formula	space group	case	expt.	theory	remark	result
ZnSrSbF	P4/nmm, no. 129	-	-	PBE+D4	-	average volume per atom 21.9 Å³ per atom
Fe₂Cr₂C	P4/mmm, no. 123	ε = +2% along [001], all other strain components zero	-	LAK	doubtful: the average over energy may be far from the value at the Fermi level itself, and can even change the other way	electronic DOS in a window of about ±0.2 eV centered on the Fermi energy 0.846 states/eV per atom
Pb2SSe	R-3m	-	-	PBEsol	-	B_0 57 GPa
HNiS₂	Cmcm, no. 63	-	-	PBEsol	-	formation energy -0.26 eV/atom
MnFe2Co2	Imm2	-	-	PBEsol	doubtful	calculated band-gap energy 0.00 eV
Si₃C₂Ge	Cmc2₁, no. 36	-	-	PBE+rVV10L	doubtful: it includes the strain energy of another functional's geometry	formation energy 0.10 eV/atom
YbMg2Bi2	P-3m1	+2.4% biaxial strain in the (0001) plane	-	PBE	-	lowest zone-centre optic mode frequency (negative when imaginary) 53.24 cm-1
MoSnO₅	I4mm, no. 107	at 1.5 GPa	-	HSE06@PBE	-	calculated smallest valence-to-conduction band gap at the same k-point 3.679 eV
lithium indium oxide	R3̄m, no. 166	-	-	MACE-MPA-0 (machine-learned potential)	without LO-TO splitting	ω_max(Γ) 474 cm-1
PtPbCSn	P3m1, no. 156	-	-	PBEsol	doubtful: it includes the strain energy of another functional's geometry	formation energy 0.62 eV/atom
GaIn₅P₆	P4̄m2, no. 115	-	-	PBEsol	-	reciprocal of the direction-averaged inverse hole effective mass 0.129 m_e
La2ScNb	Pmm2	-	-	WC	-	electronic DOS in a window of about ±0.2 eV centered on the Fermi energy 1.313 states/eV per atom; avg. Fermi velocity v_F 2.545 10⁵ m/s
WS2	-	sheet, +4.5% uniaxial strain along a shortest lattice vector, other dimensions held	-	PBE	-	E_vac − E_VBM 5.57 eV
ScGaN2	P3m1	-	-	HSE06	-	calculated smallest valence-to-conduction band gap at the same k-point 3.297 eV
GeSb₂Se₄	I4̄m2, no. 119	-	-	PET-OMAD-S (machine-learned potential)	-	average volume per atom 25.3 Å³ per atom
Ge₂SiN₄	P2₁/m, no. 11	-	-	PBE	-	average volume per atom 12.0 Å³ per atom
AlGaInSb₃	Imm2, no. 44	-	-	PBEsol	-	calculated band-gap energy 0.19 eV
TcAuAgCl₆	R3, no. 146	-	-	rVV10	-	ρ 4.984 g/cm^3; mean nearest-neighbour (NN) spacing 2.409 Å; a 6.447 Å; unit-cell edge length c 17.09 Å; avg. NN distance at the Au site (3 neighbors) 2.513 Å
HZO	P4̄m2, no. 115	-	Hf0.5Zr0.5O2 (alloy, Pca21): static permittivity = 33.66 (at 100 kHz, 12 nm ALD ferroelectric film between TiN electrodes, annealed at 500 °C, from butterfly-shaped voltage sweep, capacitance-voltage)	PBE	doubtful	static ε_r 137.8
In₃Y₂BN₆	Cm, no. 8	-	-	r2SCAN	-	calculated smallest valence-to-conduction band gap at the same k-point 1.099 eV
VBN2	P-6m2	-	-	PBE	not the ground state; doubtful: it includes the strain energy of another functional's geometry	formation energy 0.08 eV/atom
SnHgTeSe	-	sheet	-	PBE	-	a 5.908 Å; cell length b 5.989 Å; mean nearest-neighbour (NN) spacing 2.905 Å; out-of-plane distance between the outermost atoms 3.723 Å; shortest Se nearest-neighbour distance 2.708 Å; distance from Se to its farthest first-shell neighbor 3.010 Å
Ag	Fm-3m	-	-	PW91	doubtful	electronic DOS in a window of about ±0.2 eV centered on the Fermi energy 0.269 states/eV per atom
AlCu₂Ir	R3m, no. 160	at 2.5 GPa	-	r2SCAN	-	(V − V_0)/V_0 -1.224 %
lanthanum aluminum germanide	I4₁md, no. 109	-	-	r2SCAN	-	formation energy -0.81 eV/atom
AlGa₂AsSb₂	P3m1, no. 156	(0001)-plane biaxial strain: +0.5%	-	PBEsol	-	(0001) out-of-plane strain -0.259 %
tetragonal perovskite barium titanate	-	under uniaxial strain of -1% in the [100] direction	-	PBEsol	-	lowest zone-centre optic mode frequency (negative when imaginary) -121.2 cm-1
Al₂MnB₆	R3̄m, no. 166	-	-	PBEsol	-	average volume per atom 7.9 Å³ per atom
AlAgSSe	R3m, no. 160	+3% (0001) biaxial strain, out-of-plane dimension fixed	-	r2SCAN+D3(BJ)	-	strain-induced change in total energy 15.27 meV per atom; average of the two in-plane principal stresses (tension taken as positive) 3.327 GPa
MgHfO3	I4/mcm	-	-	LDA	-	formation energy -3.39 eV/atom
SnSeTe	P3m1, no. 156	-	-	PBE+D3(BJ)	-	electronic DOS in a window of about ±0.2 eV centered on the Fermi energy 0.507 states/eV per atom; elastic stiffness c11 78.70 GPa; elastic stiffness c12 39.28 GPa; elastic stiffness c13 47.75 GPa; elastic stiffness c33 62.77 GPa; elastic stiffness c44 -0.23 GPa
TiHf₂Sr₃O₉	P4/mmm, no. 123	-	-	r2SCAN	-	calculated band-gap energy 2.29 eV